Calculated properties

Si: silicon with 1 C added and 3 Si removed, in charge state −2, structure eca23d
functional: r²SCAN
energy from the start: -0.59 eV

HfO2: polar orthorhombic HfO2 with 1 La, 1 O and 1 Ta added, and 2 Hf removed, in charge state −2, structure 144295
functional: PBEsol
energy from the start: -0.09 eV

AlN: AlN with 1 C, 1 Si and 2 H added, and 1 Al and 1 N removed, structure 15f2b9
functional: PBEsol
energy from the start: -0.14 eV

GaN: GaN with 3 Be and 2 H added, and 3 Ga removed, in charge state −1, structure 224da2
functional: r²SCAN
energy from the start: -0.48 eV

Ge: germanium with 2 C and 1 P added, and 4 Ge removed, in charge state +1, structure bd302f
functional: PBEsol
energy from the start: -0.31 eV

SiC: 4H-SiC with 1 N and 1 H added, structure 29b354
functional: PBEsol
energy from the start: 0.00 eV